rev-vdW-DF2 predicts that the decomposition of Zn(C2H5)* to Zn* + C2H5* over Ir(111) (remark: this method missed its lab check; no saddle, as the path falls straight to the products) has an energy of the proposed path's top above the adsorbed reactant of 0.17 eV.
PBE0-D3(BJ) gives the gas-phase reaction SiBr3N(CH3)2 → CH3NCH2 + SiHBr3 (remark: the same calculation in ωB97M-V missed its lab check on main-group barriers) an activation enthalpy at 298 K (one step) of 298.0 kJ/mol and an activation entropy at 298 K and 1 bar (one step) of -2 J/(mol K).
rev-vdW-DF2 gives gaseous Ga(py)I3 (from the crystal with space group P-1, 2 formula units per primitive cell) a dipole moment of 8.47 D, a lowest harmonic wavenumber of 3 cm-1, a mean Ga-I bond length of 2.538 Å and a mean Ga-N bond length of 2.081 Å.
RPBE on rescaled r2SCAN geometries gives a suspended (100)-oriented film, 3.13 nm in thickness, of RhAl (rhodium aluminide) (space group No. 221) (21 atomic layers, symmetric Al termination) (remark: not checked against measurements) an excess energy over the bulk crystal (0 K, surplus atoms referred to Al metal) of 0.081 eV/atom and an excess energy per nominal surface area (0 K, surplus atoms referred to Al metal) of 1.50 J/m².
ωB97M-V/C-PCM//B3LYP-D4 gives the aqueous cleavage of the P-O bond of [PH(O)2-OPH(O)2]²⁻ by water (3 further explicit waters, in pure water, associative path) (remark: this method missed its lab check; continuum solvation is poor at so high a charge) a Gibbs energy of the reactant complex relative to the separated reactants (25 °C) of -11.9 kJ/mol, a Gibbs energy of the first transition state relative to the separated reactants (P-O forms and 2 H transfers, 25 °C) of 116.1 kJ/mol, a Gibbs energy of the intermediate relative to the separated reactants (adduct, 25 °C) of 94.7 kJ/mol and a Gibbs energy of the product complex relative to the separated reactants (25 °C) of -37.1 kJ/mol.
RPBE//rev-vdW-DF2 gives the reaction cyclo[CH(O)CHCHCHCHCH]* → cyclo[CCHCH(O)CHCHCH]* + H* on Ru(0001) (remark: not checked against measurements) a reaction energy (each species adsorbed separately) of 0.39 eV.
ωB97M-V//ωB97X-D3(BJ) gives the gas-phase dissociative ionization e⁻ + Te(iPr)Cl → TeCl + iPr⁺ + 2 e⁻ (remark: not checked against measurements) a thermochemical threshold energy at 0 K of 9.32 eV.
transition-state theory on ωB97M-V//r2SCAN+rVV10 gives the reaction OH* + CF3C2H4SH → C3H4F3S* + H2O on methyl-terminated amorphous SiO2 with residual OH (2.8 Si-CH3 and 1.4 OH per nm²), a model of SiOCH (1.45 nm² periodic slab, gas held at 10 Pa) (remark: r2SCAN+rVV10 missed its lab check on sticking probabilities; one patch of a glass that a learned potential made; the slab may have a lower form) a Arrhenius activation energy of the reaction from the adsorbed state (250 °C) of 1.76 eV, a log10 of the rate constant of the reaction from the adsorbed state in s⁻¹ (250 °C) of -5.3, a log10 of the reverse rate constant in s⁻¹ (250 °C) of 2.1 and a log10 of the reaction probability per collision (250 °C) of -16.5.
HSE06 on r2SCAN geometries predicts that a Zn atom (bonded to 4 O; 2.47 Å from the defect) at interstitial H (charge +1; as a hydroxyl; nearest metals Zn at 2.5 Å, Ga at 2.6 Å, Zn at 2.6 Å, In at 2.6 Å and In at 2.8 Å) in amorphous InGaZnO4 of low density (4.75 g/cm³) (remark: such values missed their lab check; a learned potential made the glass) has a quadrupole coupling C_Q of ⁶⁷Zn of 26.8 MHz.
HSE06 hybrid DFT predicts that cation–anion codoped Pca2₁ HfO2 (Gd on 6.25% of cation sites, F on 3.12% of anion sites) (fully relaxed, single Hf30Gd2O62F2 SQS) has a mean static permittivity (at fixed strain) of 20.8, a static permittivity along the long axis a (at fixed strain) of 18.2, a static permittivity along b (at fixed strain) of 22.2 and a static permittivity along the polar axis c (at fixed strain) of 21.8.
HSE06 hybrid DFT predicts that an As dangling bond (backed by one Al, one Ga and one In) near the interface of Al2O3 on As-terminated In0.5Ga0.5As(001) (1.1 Å into the In0.5Ga0.5As from interface 1, the upper As-terminated (001) face of In0.5Ga0.5As against Al2O3, total charge 0, reaction: As-H → bare As + H in a nearby bond) (remark: one path at one site in one model; the bonds that change differ from those named; not checked against measurements) has a forward barrier of 1.31 eV, a reverse barrier of 0.48 eV and a reaction energy (final less initial state) of 0.83 eV.
r2SCAN+rVV10 predicts that an Ir-on-W substitution (IrW) in 2H-tungsten(IV) selenide (remark: this charge state isn't settled) has a Bader charge of the Ir atom (defect charge +2) of 0.06 e and a Bader charge of the Ir atom (defect charge -2) of -0.02 e.
HSE06-D3(BJ)//r2SCAN+rVV10 gives β-Si3N4(0001) with 6.0 F and 6.0 NH per nm² (1.50 nm² cell) (remark: one edge is a state of the slab's back) a highest occupied level of the slab (relative to vacuum) of -6.92 eV and a lowest unoccupied level of the slab (relative to vacuum) of -1.87 eV.
ωB97M-V//ωB97X-D3(BJ) gives the reaction MoOBr⁺(g) → MoO(g) + Br⁺(g) (remark: not checked against measurements) a dissociation energy at 0 K of 7.58 eV.
rev-vdW-DF2//r2SCAN+rVV10 predicts that the reaction Si3H8(g) → SiH(SiH3)2* + H* (dissociative adsorption; SiH(SiH3)2 goes to the Ge atom and H to the Si atom) at neighbouring atoms of two dimers in one row (bare Si and bare Ge) on clean Si(001) 2×1 (2.36 nm² surface cell) (remark: not checked against measurements; a state with two lone dangling bonds may have a lower, spin-polarized form) has a reaction energy (from the separated reactants to the product) of -1.71 eV.
DD-PBE0 on HSE06 geometries gives Fe on Si's site in Si2N2O (space group Cmc21) (charge +1, spin 3/2, about C1 symmetry, nucleus: Si with 1 O at 1.61 Å and 3 N at 1.71 to 1.75 Å, 3.04 Å from the atom with the most spin) (remark: the ground state is unsure; the isotropic part lacks core polarization) an isotropic ²⁹Si hyperfine coupling a of -10.1 MHz and an axial ²⁹Si hyperfine coupling b (A∥ = a + 2b) of -0.91 MHz.
PBEsol ΔSCF on r2SCAN+rVV10 geometries gives a Cl atom (bonded to Zr; one of 4 alike) of intact adsorbed ZrCl4 on OH- and H-passivated Si(100)-2×1 (one of each per dimer, OH lining one side of the row and H the other) (surface coverage 0.85 nm⁻²) (remark: its lab check passed, but had no case like this) a core-level Cl 2p3/2 binding energy (from the vacuum level of the adsorbate-free surface, calibrated to one measured line) of 202.74 eV.
rev-vdW-DF2 predicts that solid Zr(C11H19NSi)Cl2 (C11H19NSi has SMILES CC(C)(C)[N-][Si](C)(C)c1ccc[cH-]1) (molecular crystal, space group P-1, 2 formula units per primitive cell, hypothetical packing copied from the Ti analogue, an ordered model of a disordered crystal) has a density of 1.548 g/cm³.
DFT-LDA predicts that AlN (wurtzite), In content 8.33% of cation sites ((0001)-oriented film at 0% biaxial strain, single Al44In4N48 special quasirandom structure) (remark: not checked against measurements) has a lattice constant a of 3.121 Å and a lattice constant c of 5.008 Å.
rev-vdW-DF2//r2SCAN+rVV10 predicts that the reaction InCl* + F* + SiCl4(g) → InCl2* + SiFCl3(g) at a top In atom (originally bonded to 3 O and 3 F) on F-terminated bixbyite In2O3(111) (3.4 F nm⁻²) (1.78 nm² surface cell) (remark: not checked against measurements; a state may be metastable) has a reaction energy of the ligand's uptake of -0.78 eV.
harmonic transition-state theory on r2SCAN+rVV10//rev-vdW-DF2 gives *SiH2Br → *SiHBr + *H on Mo3Si(110) (Si-terminated) (remark: the same calculation in rev-vdW-DF2 missed its lab check on barriers) a log10 of the forward rate constant in s⁻¹ (200 °C) of 10.1, a log10 of the forward rate constant in s⁻¹ (300 °C) of 10.7, a log10 of the forward rate constant in s⁻¹ (400 °C) of 11.0 and a log10 of the backward rate constant in s⁻¹ (300 °C, per site at unit coverages) of 11.0.
RPBE//rev-vdW-DF2 gives SiH3Cl(ads) on Mo5Si3(110) with Si termination (remark: the same calculation in rev-vdW-DF2 missed its lab check on binding energies) a harmonic free energy of adsorption at 10 Pa (200 °C) of 0.64 eV, a harmonic free energy of adsorption at 10 Pa (300 °C) of 0.89 eV and a harmonic free energy of adsorption at 10 Pa (400 °C) of 1.14 eV.
ωB97M-V/C-PCM//B3LYP-D4 gives silicon–carbon bond rupture by HF together with a second HF in water for the Si(OH)3–CH3 cluster representing a low-k organosilicate (3 further explicit waters, etchant at 1 mol/L, its parts already together, an alternative to the lowest path found, dissociative path) (remark: this method missed its lab check; rough, as a constrained structure stands in for a saddle) a Gibbs energy barrier at 25 °C (largest rise from the reactants or any minimum reached first) of 176.2 kJ/mol.
HSE06+rVV10 on r2SCAN+rVV10 geometries predicts that one Bi atom on free-standing monolayer 1T-HfSe2 with one Se vacancy in the upper face (remark: the same calculation in r2SCAN+rVV10 missed its lab check; may not be converged) has a binding energy (at its deepest site, against the free atom, positive if bound) of 3.27 eV, an energy relative to the free atom (at the transition state for passing through) of 0.99 eV, an energy relative to an adatom on the pristine sheet (at its deepest site) of -2.95 eV and an energy relative to an adatom on the pristine sheet (at the transition state for passing through) of 1.31 eV.